We ran r²SCAN+rVV10 on a surface Hf atom (bonded to 6 O; 2.1 Å below the surface's top heavy atom; one of 3 alike) of hydroxylated monoclinic HfO₂(1̄11) slab carrying 2.3 terminal OH groups, 2.3 bridging OH groups and 2.3 H₂O molecules per square nanometer of surface and found that its shortest bond length Hf-O is 1.98 Å and its longest bond length Hf-O is 2.18 Å.